| Compound | Symmetry | System | Theory | Remark | Result |
|---|---|---|---|---|---|
| trigonal ordered HfS0.5Se1.5 | P3m1, No. 156 | arsenic substituting for sulfur, site fraction 1/4 | PBE+D3(BJ) | doubtful | total spin moment per cell 0.193 μB; largest local magnetic moment (spin contribution) 0.036 μB |
| rhombohedral ordered Ge0.75Si0.25O2 | R-3, No. 148 | aluminum substituting for germanium, site fraction 1/6 | DFT-PBEsol | doubtful: the moment doesn't fit the electron count, so bands are partly filled on this k-mesh | total spin moment per cell 0.656 μB; largest local magnetic moment (spin contribution) 0.046 μB |
| β-Li3PO4 | Pmn2_1, No. 31 | manganese substituting for lithium (site 1 of 2), doped with 16.7% manganese | rSCAN | - | total spin moment per cell 4 μB |
| trigonal ordered WSe1.25Te0.75 | P3m1, No. 156 | antimony substituting for selenium (site 3 of 5), site fraction 1/15 | optB86b-vdW | doubtful | total spin moment per cell 0.001 μB; largest local magnetic moment (spin contribution) 0.000 μB |
| Sc4InN5 | R-3m | Ca substituting for Sc (site 2 of 2), 25% Ca | DFT (LDA) | doubtful | total spin moment per cell 0.336 μB; largest local magnetic moment (spin contribution) 0.130 μB |
| InGaAl2O6 | Cm | neutral Al vacancy (6-fold site), 30-atom cell | mBJ | - | total spin moment per cell 3 μB; largest local magnetic moment (spin contribution) 0.762 μB |
| orthorhombic ordered W0.25Mo0.75S2 | Imm2, No. 44 | antimony substituting for molybdenum (site 2 of 2), site fraction 1/6 | r2SCAN+rVV10 | - | total spin moment per cell 0.925 μB; largest local magnetic moment (spin contribution) 0.227 μB |
| ReSTe | I-4m2 | neutral S vacancy, 24-atom cell | DFT-PBE | doubtful | total spin moment per cell 0.300 μB; largest local magnetic moment (spin contribution) 0.247 μB |
| tetragonal Cu2GaAlS4 | I-4, No. 82 | neutral missing copper atom (site 2 of 2), biaxially strained by +2.25% in the (001) plane, cell of 32 atoms | DFT-PBE | doubtful: the moment doesn't fit the electron count, so bands are partly filled on this k-mesh | total spin moment per cell 0.881 μB; largest local magnetic moment (spin contribution) 0.087 μB |
| rhombohedral InGaO3 | R-3, No. 148 | lead substituting for gallium, doped with 25% lead | DFT (LDA) | doubtful | total spin moment per cell 0.440 μB; largest local magnetic moment (spin contribution) 0.202 μB |
| Bi2Te3 | - | silicon substituting for bismuth in a sheet, doped with 12.5% silicon | DFT-PBE | doubtful: the moment doesn't fit the electron count, so bands are partly filled on this k-mesh | total spin moment per cell 0.778 μB; largest local magnetic moment (spin contribution) 0.129 μB |
| trigonal SnTi2S6 | P-3m1, No. 164 | bismuth substituting for sulfur (site 1 of 3), doped with 16.7% bismuth | DFT-PBE | doubtful | total spin moment per cell 0.089 μB; largest local magnetic moment (spin contribution) 0.057 μB |
| trigonal SnSi5C6 | P3m1, No. 156 | neutral carbon interstitial, 36 atoms/cell | DFT-PBEsol | - | total spin moment per cell 2 μB; largest local magnetic moment (spin contribution) 0.348 μB |
| monoclinic ordered Sn0.5Si0.5O2 | P2_1, No. 4 | chlorine substituting for oxygen (site 3 of 8), site fraction 1/16 | DFT-PBEsol | doubtful | total spin moment per cell 0.398 μB; largest local magnetic moment (spin contribution) 0.040 μB |
| BeCl2 | C2/c | S substituting for Cl, 1 in 20 | rev-vdW-DF2 | doubtful: it relaxed to a cell whose proportions differ from the given one's by over 8% | total spin moment per cell 1 μB; largest local magnetic moment (spin contribution) 0.497 μB |
| rock salt BaS | - | neutral lithium interstitial, 32 atoms/cell | PBE0 | doubtful | total spin moment per cell 1 μB |